[DFT (r2SCAN)] amorphous In-Zn mixed oxide with a molar In-to-Zn ratio of 5:1, 12 O atoms (those within 4 Å of the defect) at an O vacancy (charge +2; the missing O was bonded to 4 In; nearest metals In at 2.1 Å, In at 2.4 Å, In at 2.6 Å, In at 3.1 Å and In at 3.1 Å) (remark: not checked against measurements; a learned potential made the glass; without the cell's charged background, about 0.2 eV higher per unit of positive charge): average defect-induced change in the initial-state O 1s binding energy of the same atoms = 0.30 eV
[DFT (r2SCAN)] amorphous Ga-Zn mixed oxide with a molar Ga-to-Zn ratio of 1:2, 11 O atoms (those within 4 Å of the defect) at an O vacancy holding one H (charge +1; as H on metal; the missing O was bonded to 2 Ga and 1 Zn; nearest metals Ga at 2.1 Å, Zn at 2.3 Å, Ga at 2.4 Å, Ga at 3.0 Å and Zn at 3.2 Å) (remark: not checked against measurements; a learned potential made the glass; includes a lasting rearrangement of the glass; without the cell's charged background, about 0.2 eV higher per unit of positive charge): average defect-induced change in the initial-state O 1s binding energy of the same atoms = 0.09 eV
[DFT (r2SCAN)] amorphous Ga-Zn oxide (Ga:Zn = 2:1), 12 O atoms (those within 4 Å of the defect) at an O vacancy holding one H (charge +1; as H on metal; the missing O was bonded to 2 Ga and 1 Zn; nearest metals Zn at 1.7 Å, Ga at 1.8 Å, Ga at 3.1 Å, Ga at 3.3 Å and Ga at 3.3 Å) (remark: not checked against measurements; a learned potential made the glass; without the cell's charged background, about 0.2 eV higher per unit of positive charge): average defect-induced change in the initial-state O 1s binding energy of the same atoms = -0.11 eV
[DFT (r2SCAN)] amorphous In-Zn oxide (In:Zn = 1:1), 14 O atoms (those within 4 Å of the defect) at an O vacancy (charge 0; the missing O was bonded to 1 In and 3 Zn; nearest metals In at 1.9 Å, Zn at 2.0 Å, Zn at 2.3 Å, Zn at 2.4 Å and In at 2.9 Å) (remark: not checked against measurements; a learned potential made the glass; it may ionize in a larger cell): average defect-induced change in the initial-state O 1s binding energy of the same atoms = 0.04 eV
[DFT (r2SCAN)] amorphous In-Zn mixed oxide with a molar In-to-Zn ratio of 1:5, 12 O atoms (those within 4 Å of the defect) at an O vacancy (charge +2; the missing O was bonded to 4 Zn; nearest metals Zn at 2.0 Å, Zn at 2.1 Å, Zn at 2.3 Å, Zn at 2.5 Å and Zn at 3.3 Å) (remark: not checked against measurements; a learned potential made the glass; includes a lasting rearrangement of the glass; without the cell's charged background, about 0.2 eV higher per unit of positive charge): average defect-induced change in the initial-state O 1s binding energy of the same atoms = 0.19 eV
[DFT (r2SCAN)] amorphous In-Ga-Zn-O (In:Ga:Zn = 1:4:1), 102 O atoms, quenched sample no. 5, free of defects (remark: not checked against measurements; a learned potential made the glass): mean initial-state 1s binding energy of the 24 O atoms bound to 1 In and 2 Ga minus that of all O atoms = 0.02 eV, initial-state O 1s core-level shift (CLS) averaged over the 7 sites bonded to 1 In, 2 Ga and 1 Zn and referenced to the mean binding energy of all O sites = 0.28 eV, mean initial-state 1s binding energy of the 5 O atoms bound to 1 In and 3 Ga minus that of all O atoms = -0.10 eV, initial-state O 1s core-level shift (CLS) averaged over the 11 sites bonded to 1 In, 1 Ga and 1 Zn and referenced to the mean binding energy of all O sites = -0.37 eV
[DFT (r2SCAN)] amorphous In-Ga mixed oxide with a molar In-to-Ga ratio of 2:1, 14 non-hydroxyl O atoms (those within 4 Å of the defect) at interstitial H (charge +1; as a hydroxyl; nearest metals In at 2.5 Å, Ga at 2.6 Å, In at 2.6 Å, Ga at 2.8 Å and In at 2.8 Å) (remark: not checked against measurements; a learned potential made the glass; without the cell's charged background, about 0.2 eV higher per unit of positive charge): average defect-induced change in the initial-state O 1s binding energy of the same atoms = 0.12 eV
[DFT (r2SCAN)] amorphous In-Ga oxide (In:Ga = 1:2), 15 O atoms (those within 4 Å of the defect) at an O vacancy holding one H (charge -1; as H on metal; the missing O was bonded to 1 In and 2 Ga; nearest metals Ga at 1.5 Å, In at 1.6 Å, Ga at 2.3 Å, Ga at 3.3 Å and In at 3.4 Å) (remark: not checked against measurements; a learned potential made the glass; metals trap two of the electrons, and in HSE06 such forms are almost never as stable as charge +1; without the cell's charged background, about 0.2 eV higher per unit of positive charge): average defect-induced change in the initial-state O 1s binding energy of the same atoms = -0.04 eV
[DFT (r2SCAN)] amorphous Ga-Zn oxide (Ga:Zn = 5:1), 15 non-hydroxyl O atoms (those within 4 Å of the defect) at interstitial H (charge -1; as a hydroxyl; nearest metals Zn at 2.3 Å, Ga at 2.3 Å, Ga at 2.4 Å, Ga at 2.7 Å and Ga at 3.0 Å) (remark: not checked against measurements; a learned potential made the glass; metals trap two of the electrons; includes a lasting rearrangement of the glass; without the cell's charged background, about 0.2 eV higher per unit of positive charge): average defect-induced change in the initial-state O 1s binding energy of the same atoms = -0.04 eV
[DFT (r2SCAN)] amorphous In-Ga mixed oxide with a molar In-to-Ga ratio of 1:1, 14 O atoms (those within 4 Å of the defect) at an O vacancy holding one H (charge -1; as H on metal; the missing O was bonded to 1 In and 2 Ga; nearest metals Ga at 2.0 Å, Ga at 2.2 Å, In at 2.3 Å, In at 2.8 Å and In at 3.5 Å) (remark: not checked against measurements; a learned potential made the glass; metals trap two of the electrons, and in HSE06 such forms are almost never as stable as charge +1; includes a lasting rearrangement of the glass; without the cell's charged background, about 0.2 eV higher per unit of positive charge): average defect-induced change in the initial-state O 1s binding energy of the same atoms = 0.12 eV
[DFT (r2SCAN)] amorphous In-Ga-Zn oxide (In:Ga:Zn = 2:3:1), 11 O atoms (those within 4 Å of the defect) at an O vacancy (charge 0; the missing O was bonded to 3 In; nearest metals In at 1.4 Å, In at 2.1 Å, In at 2.2 Å, Ga at 3.1 Å and Zn at 3.3 Å) (remark: not checked against measurements; a learned potential made the glass): average defect-induced change in the initial-state O 1s binding energy of the same atoms = 0.07 eV